Computed values

- rearranged amorphous Si3N4 with F and NH, one impact of a neutral 25 eV He atom, incident along the surface normal, on a trajectory passing 1.77 Å from the H atom 0.7 Å above the top and 1.30 Å from the N atom at the top, substrate at 0 K: r2SCAN molecular dynamics (remark: one trajectory, not a mean; a learned potential made the glass) greatest recoil energy of any of the slab's N atoms 1.73 eV, greatest recoil energy of any of the slab's F atoms 1.14 eV, greatest recoil energy of any of the slab's H atoms 0.78 eV
- a-InGaZnO (In:Ga:Zn = 3:2:1), Ga atom (bonded to 5 O; 3.80 Å from the defect) at an O vacancy with one H 2.9 Å away (charge -1; as H on metal; the missing O was bonded to 1 In, 1 Ga and 2 Zn; the metals nearest to the vacant site are Ga at 1.7 Å, In at 1.9 Å, Zn at 2.2 Å, Zn at 2.3 Å and In at 3.6 Å): LAK on r2SCAN geometries (remark: such values missed their lab check; a learned potential made the glass; it may ionize in a larger cell; metals trap two of the electrons, and in HSE06 such forms are almost never as stable as charge +1) quadrupole coupling C_Q of ⁷¹Ga 10.5 MHz
- aluminium [Fm-3m], random substitution of aluminum by fluorine, 2.9 defects per 100 lattice sites: PBEsol (remark: many defects may have changed form on relaxing) density 2.73 g/cm³, volume change from the perfect crystal with as many sites (uncertain by 0.5 points or more) 0.4 %
- reaction SiH3CH3* → SiH2CH3* + H* on Si-terminated IrSi(011) (axes b < a < c) precovered with 8.9 CH3 per nm², lateral cell area: 1.57 nm²: harmonic transition-state theory on rev-vdW-DF2 (remark: this method missed its lab check on clean surfaces' barriers; the layer rearranges into a lower form than its reference; the layer has a lower arrangement that the search missed; counts from the reactant's rearranged layer; the top may be too high, as its layer is in a higher form than the reactant's) log10 of the forward rate constant in s⁻¹ (200 °C) -10.6, log10 of the forward rate constant in s⁻¹ (300 °C) -6.8, log10 of the forward rate constant in s⁻¹ (400 °C) -4.2
- bare InP(110), etch step PF3(g) → F (on 1 In) + PF2 (on 1 P) (PF3 breaking its P-F bond), 1.47 nm² cell: r2SCAN+rVV10 (remark: the saddle may be that of another motion) zero-point correction to the activation barrier (from the adsorbed state) -0.03 eV, zero-point correction to the transition-state energy (relative to the separated reactants) 0.00 eV
- hydroxylated monoclinic HfO2(-111), with 2.3 terminal OH and 2.3 bridging OH per nm², surface O atom (bonded to 3 Hf, and to Ta of the adsorbate; 1.3 Å below the adsorbate-free surface's top heavy atom) beside the adsorbed product of the step O-H* + Ta(NtBu)(NEt2)3 → O-Ta(NtBu)(NEt2)2* + HNEt2, coverage 0.76 per nm²: r2SCAN ΔSCF on r2SCAN+rVV10 geometries (remark: its lab check passed, but had no case like this; the product may have lower forms) core-level O 1s binding energy (from the vacuum level of the adsorbate-free surface, calibrated to one measured line) 535.19 eV, core-level O 1s binding-energy shift (relative to the substrate's own line) -0.01 eV, initial-state part of the O 1s shift (relative to the substrate's own line) 0.05 eV, final-state (screening) part of the O 1s shift (relative to the substrate's own line) -0.06 eV
- α-cristobalite SiO2(101) surface with 4.9 single silanol groups per nm², band of the Si-O stretch of OH bonded to Si (mixed with the motion of the slab's own bonds; one mode per cell) at the reacting site after the step O-HfBr3* + H2S → O-HfBr2(SH)* + HBr (earlier: HfBr4 binds at O-H and loses Br as HBr), A_cell = 1.6 nm²: PBEsol (remark: not checked against measurements; the product may have lower forms) infrared intensity (per cell, field normal to the surface) 40 km/mol
- the gas-phase ligand exchange SiHCl3 + Si(CH3)3(N(CH3)2) → SiCl3N(CH3)2 + SiH(CH3)3: transition-state theory with Eckart tunneling on ωB97M-V//ωB97X-D3(BJ) (remark: not checked against measurements) log10 of the reaction probability per collision (100 °C, high-pressure limit) -21.6, log10 of the reaction probability per collision (200 °C, high-pressure limit) -18.6, log10 of the reaction probability per collision (300 °C, high-pressure limit) -16.6, log10 of the reaction probability per collision (400 °C, high-pressure limit) -15.2
- zirconium(III) nitride [Fm-3m], relaxed [111] tensile loading at a fixed hydrostatic pressure of 8 GPa, with the pressurized crystal as the stress and strain reference: r2SCAN transverse strain (perpendicular to the load and to [1-10], at 1% tensile strain) -0.3 %, transverse strain (perpendicular to the load and to [1-10], at 2.5% tensile strain) -0.7 %, transverse strain (perpendicular to the load and to [1-10], at 5% tensile strain) -1.4 %, transverse strain (perpendicular to the load and to [1-10], at 7.5% tensile strain) -2.1 %, transverse strain (perpendicular to the load and to [1-10], at 10% tensile strain) -2.6 %, transverse strain (perpendicular to the load and to [1-10], at 12.5% tensile strain) -3.1 %
- β-H elimination from adsorbed CpRu(CO)2(C2H5) to CpRu(CO)2(C2H4)* + H* on Ru(10-15) precovered with 8.9 CO/nm², lateral cell area: 1.69 nm²: rev-vdW-DF2 C-H distance in the transition state (breaking bond) 1.61 Å, magnitude of the transition state's imaginary frequency (rigid slab) 916 cm-1, net Bader charge on the adsorbate in the transition state -0.63 e, zero-point correction to the forward barrier -0.20 eV
- copper [Fm-3m], (100) cleavage through a layer of interstitial B, 3.92 B atoms/nm² (1 per 4 primitive surface cells), charge-neutral supercell, cleaved between atomic layers 1.79 Å apart: r2SCAN rigid separation energy (at a rigid opening of 2.2 Å) 2.847 J/m², rigid separation energy (rigidly separated, far apart) 3.106 J/m²
- near-interface V_O–F defect in the o-Hf0.5Zr0.5O2(100)/a-SiO2 stack, 1.9 Å into the a-SiO2 from interface 1: r2SCAN (remark: one site in one model; the same calculation in HSE06 missed its lab check) transition level above valence band of orthorhombic Hf0.5Zr0.5O2 (+1/-1) 2.50 eV